Calculated properties

r²SCAN+rVV10 gives MgSnSb (Cm) a C11 of 69.0 GPa, a C12 of 36.3 GPa, a C13 of 7.0 GPa, a C22 of 78.8 GPa, a C23 of 15.6 GPa and a C33 of 71.7 GPa.
r2SCAN gives Hf4ZrZn (P4/mmm) an interband part of Im ε(ω) at a photon energy of 3 eV of 13 and an interband part of Im ε(ω) at a photon energy of 5 eV of 7.9.
r²SCAN shifted to the HSE06 gap predicts that Ca2OsIO6 (C2/m) has an index of refraction at 15° to the a-axis for a wavelength of 589 nm of 1.98, a n at 589 nm along the indicatrix axis 44° from the crystallographic c axis of 2.30 and a refractive index along the b axis at 589 nm of 3.01.
r2SCAN predicts that RaSi6N8 (Imm2) has a cell volume per atom of 12.1 Å^3/atom.
r2SCAN gives Mg2Pd8Al (C2/m) an absorptive part ε2 of the interband dielectric function averaged from 800 to 2500 nm of 39.
r2SCAN gives NaPdPb (Fmmm) a 450 nm reflectance of 52 %, a 550 nm reflectance of 56 %, a 633 nm reflectance of 59 % and a 650 nm reflectance of 59 %.
r2SCAN gives Sc4Fe3Ga16 (P4/mmm) (remark: metallic, and in good metals electrons carry most of the heat) a B/G ratio of 1.81, a vl of 5.03 km s⁻¹, a shear sound velocity of 2.84 km s⁻¹, an average sound speed v_avg of 3.15 km s⁻¹, a θ_Debye of 370 K and a minimum lattice thermal conductivity κ_min of 0.93 W/m·K.
r²SCAN+rVV10 gives W3Se4S2 (P-6m2) a mean net atomic charge of W from Bader analysis of 1.26 e, a mean net atomic charge of Se from Bader analysis of -0.57 e and a mean net atomic charge of S from Bader analysis of -0.75 e.
r²SCAN+U predicts that Sr2MnTiO6 (P4/mmm) has a m*_DOS (electrons) of 1.3 m_0, an effective conduction band density of states (300 K) of 3.6e+19 cm⁻³, an energy separation to the next conduction band of the same spin of 0.96 eV, a mh of 1.8 m_0, a hole density-of-states effective mass of 3.5 m_0 and a valence-band effective DOS at 300 K of 1.7e+20 cm⁻³.
r2SCAN predicts that Mn3Fe2RhAs3 (Amm2) has a net spin moment of 1.61 μB per atom.
r²SCAN+rVV10 gives Rb3Np2PuSe6 (C2/m) a valence-band effective DOS at 300 K of 2.4e+20 cm⁻³, a spacing between the uppermost valence band and the next one of like spin of 0.03 eV and a separation of the valence-band edges of the two spin channels of 1.58 eV.
r2SCAN gives MnCoSn4 (I4/m) a principal component of the electric field gradient at the cobalt site of 0.64 ×10²¹ V/m², a quadrupole asymmetry parameter for cobalt of 0.00, a magnitude of e²qQ/h at the Co site of 6.53 MHz, a max. NQR freq. (Co) of 1.40 MHz, a principal component of the electric field gradient at the tin site of -9.26 ×10²¹ V/m² and a quadrupole asymmetry parameter for tin of 0.15.
r2SCAN predicts that LaYInGa (P4mm) has a magnitude of e²qQ/h at the Ga site of 0.449 MHz and a max. NQR freq. (Ga) of 0.225 MHz.
r²SCAN+rVV10 predicts that Ba5Sb2O2 (P4/mmm) has a basal-plane hole effective mass of 0.28 m_0 and an effective mass of holes in the c direction of 0.61 m_0.
HSE06 gives CaYAgSe3 (P21/m) a calculated minimum direct energy gap of 1.62 eV and a bandgap calculated with spin–orbit coupling (SOC) of 1.57 eV.
r²SCAN+rVV10 gives CsMgPO4·6H2O (P63mc) a magnitude of e²qQ/h at the Mg site of 0.670 MHz, a max. NQR freq. (Mg) of 0.201 MHz, a principal component of the electric field gradient at the phosphorus site of 0.36 ×10²¹ V/m² and a quadrupole asymmetry parameter for phosphorus of 0.00.
r2SCAN predicts that Sc3RuPd2 (P4/mmm) has a cell volume per atom of 17.3 Å^3/atom.
r²SCAN+rVV10 predicts that Y2CuTe (Cmcm) has a N(EF) including spin-orbit coupling of 0.45 per eV per atom.
r2SCAN predicts that Ba5SrPd4 (C2/m) has a C46 of -1.1 GPa.
r2SCAN predicts that shannonite (Pb2O(CO3)) has a shear elastic modulus of 15.8 GPa, a Young modulus of 38.4 GPa, a Poisson's ratio (μ) of 0.21, a mass per unit volume of 7.23 g cm⁻³, an incompressibility K of 16.5 GPa and a universal anisotropy index A^U of 1.5.
r2SCAN predicts that YNi4Pt8 (I4/mmm) has an absolute local spin moment on Ni including SOC of 0.90 Bohr magnetons, an absolute local spin moment on Pt including SOC of 0.26 Bohr magnetons and a net spin moment with SOC of 5.32 μB per formula unit.
r²SCAN+rVV10 predicts that ZrI2Br (Cmcm) has a number of 4d electrons per zirconium atom in filled states of 2.8, an occupied Zr 4d band centre relative to EF of -3.90 eV, a number of 5p electrons per iodine atom in filled states of 5.2, an occupied I 5p band centre relative to EF of -4.02 eV, a number of 4p electrons per bromine atom in filled states of 5.3 and an occupied Br 4p band centre relative to EF of -4.92 eV.
r2SCAN predicts that Zr4CuInN2 (P-6m2) has an interband part of Im ε(ω) at a photon energy of 3 eV of 14 and an interband part of Im ε(ω) at a photon energy of 5 eV of 8.3.
r2SCAN predicts that La6ZnGa5 (Immm) has a shortest La–Ga bond length of 3.22 Å and a shortest La–Zn bond length of 3.27 Å.